Within r2SCAN+rVV10, a film of Ir (111) on BaTiF6 (11-20) is found to have a minimum distance across the interface d_min of 2.31 Å and an interface dipole of 0.660 eV.

Pm-3m NiAl(110) on P-3m1 La2O2S(0001), fit 2 was studied in r2SCAN+rVV10 with HSE06 band edges (remark: this method failed a lab check: a barrier's change between two metals on one substrate), where its n-type barrier height equals 1.48 eV and its p-type barrier height equals 2.60 eV.

Within r2SCAN+rVV10 with HSE06 band edges, LiTl (110)/BeS (110) (remark: this method failed a lab check: a barrier's change between two metals on one substrate) is found to have an n-type barrier height of 1.55 eV and a p-type barrier height of 2.53 eV.

R-3m RbSmSe2(10-14) on F-43m AlSb(110) was studied in r2SCAN+rVV10, where its work of separation (WoS) equals 0.535 J m-2, its minimum distance across the interface d_min equals 2.45 Å and its interface dipole equals -1.30 eV.

CuPd (110)/Ca-terminated CaTiO3 (010) was studied in r2SCAN+rVV10, where its interface spacing equals 2.33 Å.

Li (110)/CuGaSe2 (101) was studied in r2SCAN+rVV10 with HSE06 band edges (remark: this method failed a lab check: a barrier's change between two metals on one substrate), where its n-type barrier height equals 0.0855 eV and its p-type barrier height equals 1.28 eV.

a film of Pt (111) on LaGaO3 (110) was studied in r2SCAN+rVV10, where its minimum distance across the interface d_min equals 2.05 Å and its interface dipole equals 1.56 eV.

CdMg2O3 (P-3m1, no. 164) was studied in r²SCAN, where its static relative permittivity equals 13.

Within r2SCAN+rVV10, P3121 Se(10-10) on C2/c BiVO4(110) is found to have a work of separation (WoS) of 0.324 J m-2, a minimum distance across the interface d_min of 2.97 Å and an interface dipole of -0.145 eV.

a film of CdTe (100) on TeO2 (101) was studied in r2SCAN+rVV10, where its work of separation (WoS) equals 0.412 J m-2, its minimum distance across the interface d_min equals 2.21 Å and its interface dipole equals 0.344 eV.

a film of rock-salt NbN (100) on Ra (110) was studied in r2SCAN+rVV10, where its work of separation (WoS) equals 0.989 J m-2, its minimum distance across the interface d_min equals 2.87 Å and its contact potential equals 0.817 eV.

Within r2SCAN+rVV10 with HSE06 band edges, Pmmn Ag3Sn(100) on Fm-3m BaF2(111) (remark: this method failed a lab check: a barrier's change between two metals on one substrate) is found to have an n-type barrier height of 3.47 eV and a p-type barrier height of 5.37 eV.

Within r2SCAN+rVV10 with HSE06 band edges, P4/mmm CoPt(100) on R-3 SbI3(01-12) (remark: this method failed a lab check: a barrier's change between two metals on one substrate) is found to have an n-type barrier height of 0.777 eV and a p-type barrier height of 1.41 eV.

a-Al2Mg2O5 deposited on GaN was studied in r²SCAN (remark: a learned potential made the glass), where its density of the dielectric equals 2.83 g/cm3 and its optical permittivity of the dielectric equals 2.68.

Within r2SCAN+rVV10, a film of KPrO2 (0001) on hexagonal MoTe2 (0001) is found to have a work of separation (WoS) of 0.282 J m-2, a minimum distance across the interface d_min of 3.71 Å and an interface dipole of -2.47 eV.

a film of InSe (0001) [P-6m2] on PoO2 (111) was studied in r2SCAN+rVV10, where its work of separation (WoS) equals 0.378 J m-2, its minimum distance across the interface d_min equals 3.45 Å and its interface dipole equals -0.469 eV.

Within r2SCAN+rVV10, a film of Ta3B2 (111) on CuBS2 (110) is found to have a minimum distance across the interface d_min of 1.99 Å and an interface dipole of -0.167 eV.

Within r2SCAN+rVV10 with HSE06 band edges, trigonal GeO2 (10-10) on a Ca2SnO4 (010) substrate is found to have a band offset VBM(GeO2) − VBM(Ca2SnO4) of -0.956 eV and a band offset CBM(GeO2) − CBM(Ca2SnO4) of 0.00162 eV.

cubic ZnS (110) on a BiFeO3 (11-20) substrate was studied in r2SCAN+rVV10 with HSE06 band edges, where its band offset VBM(ZnS) − VBM(BiFeO3) equals 0.865 eV and its band offset CBM(ZnS) − CBM(BiFeO3) equals 0.889 eV.

HfN on Si(110) was studied in r2SCAN with HSE06 band edges (remark: this method failed a lab check: a barrier's change between two contacts on one III–V crystal; this method failed a lab check: a barrier's change between two nitrides or other such compounds on Si or Ge), where its n-type barrier height equals 0.355 eV and its p-type barrier height equals 0.764 eV.

Within HSE06 with spin–orbit coupling, the GaSb–InxGa1−xAs (x = 0.75) heterointerface, pseudomorphic on GaSb(001) is found to have a band offset CBM(In0.75Ga0.25As) − CBM(GaSb) of -0.875 eV, a band offset VBM(GaSb) − VBM(In0.75Ga0.25As) of 0.479 eV, a theoretical band gap E_g of GaSb of 0.589 eV and a theoretical band gap E_g of In0.75Ga0.25As of 0.194 eV.

Within r2SCAN+rVV10 with HSE06 band edges, ZnPS3 on MoS2 is found to have a band offset CBM(ZnPS3) − CBM(MoS2) of 0.797 eV.

Within r2SCAN+rVV10 with HSE06 band edges, CaO (100) on a MgF2 (100) substrate is found to have a band offset VBM(CaO) − VBM(MgF2) of 5.06 eV and a band offset CBM(CaO) − CBM(MgF2) of 0.735 eV.

a-Ge2Sc2O7 deposited on 4H-SiC was studied in r2SCAN with hybrid band edges (remark: a learned potential made the glass), where its band offset VBM(4H-SiC) − VBM(Ge2Sc2O7) equals 2.56 eV.